When EuBi2O4Br [P4/mmm] (+2.4% biaxial strain in the (001) plane, other dimensions held) is calculated with PET-OMat-S (machine-learned potential), the strain energy is 13.60 meV/atom and the average in-plane stress (tensile positive) is 4.607 GPa.
We ran PET-OMat-S (machine-learned potential) on SrZrPd4Ga4 [P4mm] (-1.5% biaxial strain in the (001) plane) and found that its strain energy is 0.690 meV/atom and its average in-plane stress (tensile positive) is -0.370 GPa.
We ran DFT-PBEsol on SnSi3CGe3 [Cm] (+2% uniaxial strain along [100]) and found that its strain energy is 3.432 meV/atom and its uniaxial tensile stress (negative in compression) is 2.764 GPa.
We ran PET-OMat-S (machine-learned potential) on ZrO2 [P42/nmc] (+3% uniaxial strain along [001]) and found that its strain energy is 7.092 meV/atom and its uniaxial tensile stress (negative in compression) is 6.165 GPa.
When orthorhombic Pb₅SSe₄ [Immm] (uniaxial strain ∥ [001]: +2.4%) is calculated with GFN1-xTB (tight binding), the strain energy is 2.849 meV/atom and the uniaxial tensile stress (negative in compression) is 1.562 GPa.
When TaNbN2 [P-6m2] (+5.4% shear strain between [1-100] and [0001]) is calculated with PET-OMAD-S (machine-learned potential), the strain energy is 18.23 meV/atom and the shear component of the stress tensor is 10.26 GPa.
We ran PET-OMAD-S (machine-learned potential) on a 2D slab of TiSnSe₄ (in-plane ε_xx = ε_yy = -1.5%) and found that its strain energy is 3.982 meV/atom and its mean in-plane 2D stress (positive = tensile) is -1.120 N/m.
When InAlPSb [R3m] (+1% biaxial strain in the (0001) plane) is calculated with DFT-r2SCAN, the strain energy is 2.216 meV/atom and the average in-plane stress (tensile positive) is 1.286 GPa.
We ran SevenNet-0 (machine-learned potential) on monoclinic Fe₄PtNi₅ [P2/m] ((100)-plane biaxial strain: -1.5%) and found that its strain energy is 5.080 meV/atom and its average in-plane stress (tensile positive) is -4.668 GPa.
When trigonal Ru₃PtRh₂ [P3m1] (-3% biaxial strain in (0001), no Poisson relaxation) is calculated with DFT-PBE (remark: doubtful: it includes the strain energy of another functional's geometry), the strain energy is 171.8 meV/atom.
When orthorhombic TaNbO₅ [Pmm2] (-3% strain along [001], no Poisson relaxation) is calculated with PET-OMAD-S (machine-learned potential), the strain energy is 16.21 meV/atom and the uniaxial tensile stress (negative in compression) is -13.84 GPa.
When a 2D slab of Mo₂S₃Se (in-plane ε_xx = ε_yy = -0.5%) is calculated with PET-MAD-S 1.6 (machine-learned potential), the strain energy is 0.760 meV/atom and the mean in-plane 2D stress (positive = tensile) is -0.825 N/m.
When tetragonal BaSr₂Ti₃O₉ [P4/mmm] (uniaxial strain ∥ [110]: +3%) is calculated with rigid-ion Morse (force field), the strain energy is 8.069 meV/atom and the uniaxial tensile stress (negative in compression) is 6.843 GPa.
We ran MACE-MPA-0 (machine-learned potential) on orthorhombic NbW₃C₄ [Imm2] ((100)-plane biaxial strain: +1.5%) and found that its strain energy is 12.24 meV/atom and its average in-plane stress (tensile positive) is 12.18 GPa.
When orthorhombic SrTiO₃ [Imma] (-1.5% strain along [100], no Poisson relaxation) is calculated with CHGNet 0.3.0 (machine-learned potential), the strain energy is 2.332 meV/atom and the uniaxial tensile stress (negative in compression) is -4.132 GPa.
When monoclinic Mg₄Zn₃O₇ [Cm] (uniaxial strain ∥ [001]: -3%) is calculated with rigid-ion Morse (force field), the strain energy is 7.298 meV/atom and the uniaxial tensile stress (negative in compression) is -8.160 GPa.